First-principles data

crystal, symmetry, theory, number of electrons in occupied 2p states per C atom, occupied C 2p band center relative to the valence band maximum [eV], number of electrons in occupied 1s states per H atom, occupied H 1s band center relative to the valence band maximum [eV], number of electrons in occupied 2p states per O atom, occupied O 2p band center relative to the valence band maximum [eV]
C₄H₃N₃O₄, "P2₁/c, No. 14", r2SCAN+rVV10, 2.2, -5.94, 0.5, -7.23, 4.5, -2.94